Computed values

HISS predicts that V_O + N near the interface of a-HfO$_{2}$ on a-In$_{2}$O$_{3}$ (2.4 angstroms inside the In$_{2}$O$_{3}$ (amorphous) from interface 1) (remark: one site in one model; a metastable level in HSE06; the glass itself may hold the carrier; includes a wider rearrangement of the stack; the same calculation in HSE06 missed its lab check) has a +4/+3 CTL referenced to the VBM of amorphous In$_{2}$O$_{3}$ of 2.60 eV, a +3/+2 CTL referenced to the VBM of amorphous In$_{2}$O$_{3}$ of 2.07 eV, a +2/+1 CTL referenced to the VBM of amorphous In$_{2}$O$_{3}$ of 2.69 eV, a +1/0 CTL referenced to the VBM of amorphous In$_{2}$O$_{3}$ of 2.77 eV and a 0/-1 CTL referenced to the VBM of amorphous In$_{2}$O$_{3}$ of 2.55 eV.